| Compound | Space group | System | Functional | Remark | Result | measured |
|---|---|---|---|---|---|---|
| KPd2Cu3 | P6/mmm | - | r²SCAN | - | V/N 16.7 Å³ per atom | - |
| Fe₂S₃ | Cmc2₁ | - | r2SCAN+rVV10 | - | maximum on-site magnetic moment 3.31 μB; saturation magnetisation μ_0M_s 0.00 T; FM stabilisation energy against the most favourable competing order -573 meV per magnetic atom | - |
| CoPt₂ | Immm | - | r²SCAN | - | magnetic moment per atom 0.92 μ_B/atom | - |
| Cu₂WO₆ | Pc | - | r²SCAN | - | V/N 12.2 Å³ per atom | - |
| AgVNO₅ | P1̄ | - | r2SCAN+U+rVV10 | - | ΔH_f -1.15 eV per atom | - |
| SrSc₃As₃ | P4/mmm | - | r²SCAN | - | V/N 25.0 Å³ per atom | - |
| Zr₃O₇ | C2/m | - | r2SCAN+rVV10 | - | mass density 5.39 g/cm^3; E_hull (compound itself excluded from the hull) 69 meV/atom; cohesive energy 7.15 eV per atom | - |
| NaRu2O4F2 | P42/mnm | - | r²SCAN | - | ΔH_f -1.52 eV per atom | - |
| Cs₆MgGe₆Si₂ | Pbca | - | HSE06 | - | ΔH_f -0.18 eV per atom | - |
| CsAu | I4₁/acd | - | r²SCAN | - | mass density 7.17 g/cm^3; E_hull (compound itself excluded from the hull) 60 meV/atom; cohesive energy 2.35 eV per atom | CsAu (CsCl type, Pm-3m): density = 7.065 g/cm³ |
| NiTi₄N₃ | P6₃/mmc | - | r²SCAN | - | calculated band gap E_g 0.00 eV | - |
| FeGeTe₃ | Pca2₁ | - | r2SCAN+rVV10 | - | ΔH_f -0.02 eV per atom | - |
| Sr₂Be₃Sc₂SiO₁₀ | R3m | - | DD-r2SCANH with spin-orbit coupling | - | calculated band gap E_g 7.07 eV | - |
| LiScRhSb | F4̄3m | - | r²SCAN | - | V/N 16.4 Å³ per atom | - |
| Fe₃C₄H₆S₃ | C2/m | - | r²SCAN | - | magnetic moment per atom 0.00 μ_B/atom | - |
| Lu₂Ta₃ReRu₈OsSn₅ | I4̄m2 | - | r²SCAN | - | compression modulus 218 GPa | - |
| Sr₃BiO₅ | P1 | - | r²SCAN | - | mass density 5.95 g/cm^3; E_hull (compound itself excluded from the hull) 19 meV/atom; cohesive energy 4.86 eV per atom | - |
| Fe₂IrGa | P4/mmm | - | r²SCAN | - | ΔH_f -0.24 eV per atom | - |
| Co3CuAl4 | Im-3m | - | r²SCAN | - | compression modulus 159 GPa | - |
| SrOs₂O₆ | P3̄1m | - | r²SCAN | - | maximum on-site magnetic moment 1.19 μB; saturation magnetisation μ_0M_s 0.00 T; FM stabilisation energy against the most favourable competing order -249 meV per magnetic atom | - |
| VBO4 | I41/amd | - | HSE06 | - | magnetic moment per atom 0.00 μ_B/atom | - |
| Al2SnSi2 | Pmma | no spin | r²SCAN | - | ΔH_f 0.06 eV per atom | - |
| SnP₂S₆ | R3 | - | G0W0 with the Bethe-Salpeter equation (from r2SCAN) | - | lowest direct exciton energy (G0W0+BSE) 2.43 eV; calculated exciton binding energy included in the optical gap 0.34 eV | - |
| Co₄Si₃ | P2₁ | - | r²SCAN | the magnetic order is undecided | magnetic moment per atom 0.28 μ_B/atom | - |
| Pd2C | Pmmn | - | r²SCAN | the magnetic order is undecided | maximum on-site magnetic moment 0.29 μB; saturation magnetisation μ_0M_s 0.16 T; absolute DOS spin polarization at E_F 47 %; FM stabilisation energy against the most favourable competing order 0.0 meV per magnetic atom | - |
| VTcO₃ | R3c | - | r²SCAN | - | compression modulus 211 GPa | - |
| Sc₃Ni₅Cu₇Cd₃ | P3m1 | - | r²SCAN | - | magnetic moment per atom 0.00 μ_B/atom | - |
| Tl2Mg3PdO8 | R-3m | - | r²SCAN | - | V/N 12.1 Å³ per atom | - |
| TaRu₃ | Pm3̄m | - | r²SCAN | - | magnetic moment per atom 0.00 μ_B/atom | - |
| Zr2TiO6 | P-62m | - | HSE06 | - | calculated band gap E_g 2.80 eV | - |
| BiMnO₃ | C2/c | start: HSE06 | spin-polarised G0W0@HSE06 | - | E(lowest unoccupied d) − E_CBM (G₀W₀/HSE06) 0.00 eV | - |
| Ba2HfIrO6 | P-3m1 | - | r²SCAN | - | V/N 14.2 Å³ per atom | - |